Simulation summary

According to r2SCAN+rVV10, SiCl4 on AlN(10-10) with full NH2 coverage of the top Al atoms and full H coverage of the top N atoms (one per atom) (coverage 1.08 per nm², intact) has a closest bonding distance of adsorbate Si to surface N of 1.96 Å, a d_min(H···Cl) for N-H···Cl hydrogen bonds donated by the surface of 2.43 Å and a maximum adsorption-induced Si–Cl bond length change of 0.233 Å.